Simulation summary

rev-vdW-DF2 predicts that a Ba₂TaN₃(001) slab (space group C2/c, No. 15) (19.7 Å thick film) has an electron affinity χ of 1.9 eV.

r²SCAN gives an AgCd₂GaSe₄(100) slab (space group I4̄2m, No. 121) (12.0 Å thick film) an electron affinity χ of 4.9 eV.